| crystal | system | theory | remark | result |
|---|---|---|---|---|
| Ga-substituted wurtzite Zn<sub>0.67</sub>Mg<sub>0.33</sub>O (cation-site fraction 4.17%) with compensating cation vacancies (cation-site fraction 2.08%) | stress-free, one quasi-random Zn29Mg16Ga2O48 cell, lowest unconstrained path found for polarization reversal in 48 formula units | DFT-LDA | not checked against measurements | ΔE<sub>sw</sub> (switching barrier) 37.2 meV per formula unit |
| low-cristobalite SiO<sub>2</sub>(101) carrying 4.9 single (Q³) SiOH groups per 100 Å² | reaction O-BEt2* + NH3 → O-BEt(NH2)* + C2H6 (co-reactant's ligand exchange; following O-H* + BEt3 → O-BEt2* + C2H6; the grafted B is bonded to one O of the surface), 1.63 nm² cell | transition-state theory on rev-vdW-DF2//r²SCAN+rVV10 | r2SCAN+rVV10 missed its lab check on barriers | base-10 logarithm of the forward reaction rate (s⁻¹ per vacant site) for the gaseous reactant at 1 Torr and 100 °C -6.2; base-10 logarithm of the forward reaction rate (s⁻¹ per vacant site) for the gaseous reactant at 1 Torr and 200 °C -4.6; base-10 logarithm of the forward reaction rate (s⁻¹ per vacant site) for the gaseous reactant at 1 Torr and 300 °C -3.6; base-10 logarithm of the forward reaction rate (s⁻¹ per vacant site) for the gaseous reactant at 1 Torr and 400 °C -2.9; log10(k/s⁻¹) from the adsorbed state at 100 °C -5.6; log10(k/s⁻¹) from the adsorbed state at 200 °C -1.9 |
| Ga-Zn-O in the amorphous phase (Ga:Zn at. ratio 5:1) | O atom (bonded to 3 Ga; 3.64 Å from the defect) at interstitial H (charge -1; as a hydroxyl; nearest metals Ga at 2.4 Å, Ga at 2.5 Å, Ga at 2.6 Å, Ga at 3.1 Å and Ga at 3.2 Å) | HSE06 on r²SCAN geometries | such values missed their lab check; a learned potential made the glass; metals trap two of the electrons; includes a lasting rearrangement of the glass | nuclear quadrupole coupling constant C_Q of ¹⁷O 7.21 MHz |
| palladium at the [1-10] tilt Σ11 (113) symmetric coincidence-site-lattice grain boundary in FCC Ir | one solute atom per 0.86 nm² | r2SCAN meta-GGA | only its sign was checked against measurements | ΔW<sub>sep</sub> per solute atom (Rice-Wang), solute at the most stable site of either fracture surface, negative for embrittlement -0.75 eV; W<sub>sep</sub>(segregated) − W<sub>sep</sub>(clean), solute at the lowest-energy site on either fracture surface -0.14 J m⁻² |